Calculated properties

CdAs2 in I4122, (110) surface | r2SCAN+rVV10 (remark: about 0.7 eV more on a face of like energy) | CBM depth below vacuum (semi-local functional): 3.81 eV | depth of the valence band maximum below the vacuum level in semilocal DFT: 4.42 eV
Sr2MoO5 (101) in Pnma | r2SCAN+rVV10 (remark: the crystal distorts in a learned potential) | CBM depth below vacuum (semi-local functional): 2.83 eV | depth of the valence band maximum below the vacuum level in semilocal DFT: 5.41 eV
ZrGeO4 (001) in I4_1/a | r2SCAN+rVV10 | CBM depth below vacuum (semi-local functional): 3.39 eV | depth of the valence band maximum below the vacuum level in semilocal DFT: 7.98 eV
orthorhombic MgSiN2 (100) | r²SCAN | CBM depth below vacuum (semi-local functional): 0.92 eV | depth of the valence band maximum below the vacuum level in semilocal DFT: 5.68 eV
pyroxene-type BiGaO3 (010) | r2SCAN+rVV10 (remark: about 1.9 eV more on a face of like energy) | CBM depth below vacuum (semi-local functional): 2.49 eV | depth of the valence band maximum below the vacuum level in semilocal DFT: 4.88 eV
AgTaO3 (001) in C2/m | r2SCAN+rVV10 (remark: about 1.4 eV more on a face of like energy) | CBM depth below vacuum (semi-local functional): 3.69 eV | depth of the valence band maximum below the vacuum level in semilocal DFT: 5.84 eV
BaTa2O6 (0001) in P-31m | r²SCAN (remark: about 2.6 eV more on a face of like energy) | CBM depth below vacuum (semi-local functional): -0.20 eV | depth of the valence band maximum below the vacuum level in semilocal DFT: 4.68 eV
Zn2TeSe in R3m, (11-20) surface | r2SCAN+rVV10 | CBM depth below vacuum (semi-local functional): 4.26 eV | depth of the valence band maximum below the vacuum level in semilocal DFT: 5.29 eV
Cu2GaAlSe4 in I-4, (101) surface | r2SCAN+rVV10 | CBM depth below vacuum (semi-local functional): 4.04 eV | depth of the valence band maximum below the vacuum level in semilocal DFT: 5.20 eV
Cs2AgScCl6 (111) in Fm-3m | r2SCAN+rVV10 (remark: about 0.8 eV less on a face of like energy) | CBM depth below vacuum (semi-local functional): 2.69 eV | depth of the valence band maximum below the vacuum level in semilocal DFT: 6.27 eV
Y7ScO12 (011) in C2/c | r²SCAN | CBM depth below vacuum (semi-local functional): 1.62 eV | depth of the valence band maximum below the vacuum level in semilocal DFT: 6.16 eV
MgHg3Te4 (100) in P-43m | r2SCAN+rVV10 | CBM depth below vacuum (semi-local functional): 4.83 eV | depth of the valence band maximum below the vacuum level in semilocal DFT: 5.21 eV
La3BiO6 (0001) in R-3 | r²SCAN | CBM depth below vacuum (semi-local functional): 0.59 eV | depth of the valence band maximum below the vacuum level in semilocal DFT: 3.70 eV
Sc2SnO5 (310) in C2/c | r²SCAN (remark: about 0.5 eV less on a face of like energy) | CBM depth below vacuum (semi-local functional): 2.72 eV | depth of the valence band maximum below the vacuum level in semilocal DFT: 6.78 eV
Te2O5 in P21, (001) surface | r2SCAN+rVV10 | CBM depth below vacuum (semi-local functional): 5.10 eV | depth of the valence band maximum below the vacuum level in semilocal DFT: 7.62 eV
Cu2HgSiSe2S2 (100) in C2 | r2SCAN+rVV10 | CBM depth below vacuum (semi-local functional): 4.40 eV | depth of the valence band maximum below the vacuum level in semilocal DFT: 4.86 eV
AsSe2 (001) in C2/m | r2SCAN+rVV10 | CBM depth below vacuum (semi-local functional): 4.26 eV | depth of the valence band maximum below the vacuum level in semilocal DFT: 4.88 eV
K2PbO2 (01-1) in P-1 | r2SCAN+rVV10 | CBM depth below vacuum (semi-local functional): 1.45 eV | depth of the valence band maximum below the vacuum level in semilocal DFT: 3.62 eV
Bi2SnSe4 (0001) in R-3m | r2SCAN+rVV10 | CBM depth below vacuum (semi-local functional): 5.04 eV | depth of the valence band maximum below the vacuum level in semilocal DFT: 5.45 eV
CuAlTeSe (010) in Cc | r²SCAN | CBM depth below vacuum (semi-local functional): 3.72 eV | depth of the valence band maximum below the vacuum level in semilocal DFT: 5.23 eV
Sb3TeI4Cl3 (0001) in P3m1 | r2SCAN+rVV10 (remark: from the mean of two unlike faces) | CBM depth below vacuum (semi-local functional): 4.28 eV | depth of the valence band maximum below the vacuum level in semilocal DFT: 6.11 eV
melilite-type Ba2CdGe2O7 (001) | r2SCAN+rVV10 (remark: about 2.7 eV more on a face of like energy; a learned potential puts a cut that couldn't be used 0.10 J/m² lower) | CBM depth below vacuum (semi-local functional): 0.32 eV | depth of the valence band maximum below the vacuum level in semilocal DFT: 3.75 eV
RbBiO2 (010) in C2/c | r2SCAN+rVV10 | CBM depth below vacuum (semi-local functional): 1.46 eV | depth of the valence band maximum below the vacuum level in semilocal DFT: 3.78 eV
Sr2SnO4 (001) in P4_2/ncm | r2SCAN+rVV10 | CBM depth below vacuum (semi-local functional): 0.99 eV | depth of the valence band maximum below the vacuum level in semilocal DFT: 4.66 eV